Computed values

r2SCAN gives Ca$_3$O$_2$Br$_2$ [No. 12] a computed band-gap energy of 3.96 eV. r2SCAN predicts that GdNbSiN$_4$ [No. 63] (remark: the magnetic order is undecided) has a total magnetic moment per atom of 1.00 μ_B/atom. r2SCAN+rVV10 gives the (001) surface of CsMoO3F [I-42m] a surface energy of 0.38 J m-2. r2SCAN+rVV10 gives TlInO4H2 [R-3m] a density of 7.10 g/cc, an E$_{hull}$ (compound itself excluded from the hull) of 72 meV per atom and a cohesive energy E$_c$ of 3.85 eV per atom. r2SCAN+rVV10 gives Mg$_4$TeSe$_3$ [No. 160] an E$_f$ of -1.32 eV per atom. r2SCAN predicts that Y$_2$CdS$_4$ [No. 119] has a bulk modulus K of 79 GPa. r2SCAN+U+rVV10 gives Fe$_2$Cr$_2$O$_9$ [No. 2] a total magnetic moment per atom of 0.00 μ_B/atom. r2SCAN predicts that Ca$_2$Fe$_2$TaN$_5$ [No. 12] has an E(lowest non-FM order) − E(FM) of -331 meV per magnetic atom. r2SCAN+rVV10 predicts that Co4Pd [I4/m] has a density of 9.79 g/cc, an E$_{hull}$ (compound itself excluded from the hull) of 71 meV per atom, a cohesive energy E$_c$ of 4.82 eV per atom and a DOS at the Fermi level of 0.85 per eV per atom. PET-OMat, harmonic, on a structure that the potential relaxed and DFT didn't gives Gd$_2$MgO$_4$ [No. 164] a lowest Γ-point optical phonon frequency from a machine-learned potential (negative if imaginary) of 53 cm⁻¹, a highest zone-centre mode wavenumber from an ML force field neglecting LO/TO splitting of 577 cm⁻¹, a lowest cell-doubling zone-boundary phonon frequency (MLIP, imaginary modes shown as negative) of 30 cm⁻¹, a largest imaginary phonon frequency from a machine-learning potential (given as negative, 0 if none) of 0 cm⁻¹, a maximum phonon frequency (machine-learning potential) of 577 cm⁻¹ and a ⟨ω$_{ph}$⟩ (ML potential) of 296 cm⁻¹. r2SCAN predicts that YCu$_2$Si [No. 11] has a volume per atom of 16.8 A^3/atom. r2SCAN+rVV10 gives Sn$_3$GeTe$_4$ [No. 217] a volume per atom of 30.4 A^3/atom. r2SCAN+U gives LiTlRhMo$_2$O$_3$(PO$_4$)$_3$ [No. 11] an elastic shear modulus of 59 GPa and a Young's modulus (Y) of 151 GPa. r2SCAN predicts that the (110) surface of BaC3P3O9NH10 [P-1] has an ionization energy of 6.56 eV. r2SCAN predicts that 2H-BaNiO3 [P63/mmc] has a total magnetic moment per atom of 0.00 μ_B/atom. r2SCAN predicts that PdInF5 [C2/c] has an E$_f$ of -2.12 eV per atom.